Computed values

crystal & theory & remark & result \\
\hline
film of cubic K₂SnCl₆ (100) on tetragonal CaO₂ (001) & r²SCAN+rVV10 with HSE06 band edges & - & hole barrier from the film into the substrate -0.468 eV; electron barrier from the substrate into the film -1.88 eV \\
tetragonal CdSiAs₂ (110) with a monoclinic NbAs₂ (20-1) overlayer & r²SCAN+rVV10 with HSE06 band edges & this method failed a lab check: a barrier's change between two metals on one substrate & electron Schottky barrier 0.714 eV; hole Schottky barrier 0.740 eV \\